Simulation summary

Experimentally, InP (F-43m) has a density of 4.8 g/cm³ (zincblende) and a = 5.87 Å (cubic, single crystal). indium phosphide (InP) was studied in GGA-PBEsol, where its density equals 4.778 g/cm3, its mean NN distance equals 2.544 Å, its lattice parameter a equals 5.874 Å and its mean bond length between the In site and its 4 nearest neighbours equals 2.544 Å.

Sn6C5Ge (P3m1) (at 2 GPa) was studied in GGA-PBEsol, where its D(E) averaged from about 0.4 eV below to about 0.4 eV above E$_{F}$ equals 0.161 states/eV per atom.

Within GGA-PBEsol, MgCdZn$_{2}$O$_{4}$ (Cm, #8) is found to have a V/N of 13 Å³/atom.

CSi$_{5}$ (P3m1, #156) was studied in GFN1-xTB (tight binding), where its V/N equals 18 Å³/atom.

Within EAM (force field), CoCu2 (C2/m) is found to have a bulk modulus B of 127 GPa.

In experiments on unstrained ZnGeAs2 (chalcopyrite, I-42d), the band gap is 1.15 eV (at Γ). chalcopyrite zinc germanium arsenide (+1.5% uniaxial strain along [001]) was studied in r2SCAN meta-GGA, where its calculated minimum direct band gap equals 0.612 eV.

Within GGA-PBE, α-pentatantalum trisilicide (+1% biaxial strain in the (001) plane, other dimensions held) is found to have a D(E) averaged from about 0.4 eV below to about 0.4 eV above E$_{F}$ of 0.360 states/eV per atom.

Within GGA-PBE, Ba$_{2}$SbNbO$_{6}$ (Pmm2, #25) (remark: doubtful: it includes the strain energy of another functional's geometry) is found to have a formation energy per atom of -2.4 eV/atom.